When the (110) surface of Ni3Cd2Sn2 (space group C2/m) (11.6 Å film) is calculated with GGA-PBE, the work function is 4.3 eV.

We ran MACE-MPA-0 (machine-learned potential) on Fe₂PtNi₉ (space group P4/mmm) and found that its second-order elastic constant C44 is 128.0 GPa.

When Ga₃Al₂NP₄ (space group R3m) is calculated with GGA-PBE, the calculated energy gap is 0.0 eV.

When the TiNiGeSi (100) surface (space group Pmn2₁) (5.8 Å film) is calculated with r²SCAN, the E_surf is 1.3 J/m^2.

We ran GGA-PBEsol on Ge₅Si₇ (space group R3) and found that its compression modulus is 84 GPa.

We ran WC on the LaB₁₂ (001) surface (space group Fm3̄m) (11.4 Å film) and found that its average DOS within approximately ±0.2 eV of the Fermi level is 0.217 states/eV per atom.

We ran MACE-MPA-0+D3(BJ) (machine-learned potential) on LaSi₂TaO₈ (space group I4̄m2) and found that its second-order elastic constant C44 is 60.68 GPa, its νH is 0.329, its polycrystalline longitudinal sound velocity is 7.008 km s⁻¹, its isotropic aggregate VS is 3.537 km s⁻¹ and its ΘD (elastic) is 517.0 K.

We ran PW91 on the zinc-blende Si₀.₅Ge₀.₅ (110) surface (space group F4̄3m) (4.0 Å film, hydrogen-capped) and found that its calculated energy gap is 2.3 eV. In the lab, Si0.5Ge0.5 (alloy, amorphous) shows an optical gap of 1.45 eV (film, hydrogenated a-Si,Ge:H, about 50 at.% Ge, glow discharge, Tauc plot).